Task: estimate the PBEsol on HSE06 geometries result for the silver–gallium complex (Ag_Zn–Ga_Zn) in ZnO (zinc(II) oxide) (charge +1, spin 1/2, about C1 symmetry, nucleus: Zn with 4 O at 1.96 to 1.99 Å, 3.07 Å from the atom with the most spin) (remark: the isotropic part lacks core polarization).
Answer: isotropic ⁶⁷Zn hyperfine coupling a -4.83 MHz and axial ⁶⁷Zn hyperfine coupling b (A∥ = a + 2b) 1.21 MHz

Q: What does DD-PBE0 on HSE06 geometries give for Cd on Ga's site next to Zn on Ga's site in wurtzite GaN (P63mc) (charge -1, spin 1/2, about C1 symmetry, nucleus: Zn with 4 N at 2.00 to 2.02 Å, part of the defect, 2.01 Å from the atom with the most spin) (remark: the isotropic part lacks core polarization)?
A: The isotropic ⁶⁷Zn hyperfine coupling a is -29.9 MHz and the axial ⁶⁷Zn hyperfine coupling b (A∥ = a + 2b) is -4.64 MHz.